Within LAK, GeSb2SeTe3 (space group R3m) (remark: doubtful: the gap is so narrow that the bands may be inverted) is found to have an electron effective mass m* of 0.26 m_0.

Within PBE, triclinic Cd6Zn4S6TeSe3 (space group P1) is found to have an electron effective mass m* of 0.12 m_0.

cubic ordered Na0.25Li0.75I (space group Pm-3m) was studied in r2SCAN, where its electron effective mass m* equals 0.32 m_0.

orthorhombic HfGeSi2O8 (space group C222) was studied in PBEsol, where its electron effective mass m* equals 0.54 m_0.

Within revPBE+D3(BJ), monoclinic In3GaAl2As6 (space group Pm) is found to have an electron effective mass m* of 0.03 m_0.

monoclinic Al5InPAs5 (space group Pm) was studied in r2SCAN, where its electron effective mass m* equals 0.32 m_0.

A 2D form of 2H-cadmium iodide (1 layer) was studied in LDA, where its electron effective mass m* equals 0.46 m_0.

rhombohedral SbAsI6 (space group R3) was studied in LDA (remark: doubtful), where its electron effective mass m* equals 0.45 m_0.